Calculated properties

crystal; space group; case; method; remark; result
Ti1 Zn4 Zr1; F-43m; -; HSE; -; "D(E) averaged from about 0.4 eV below to about 0.4 eV above EF 0.306 states/eV per atom; electron spin polarization in an energy window around EF 2.46 %; largest local spin magnetic moment μ_spin 1.604 μ_B"
TiMnSb; P4/nmm; (100) surface, 10.2 Å film; GGA-PBEsol; doubtful; total magnetic moment per atom 0.16 Bohr magnetons per atom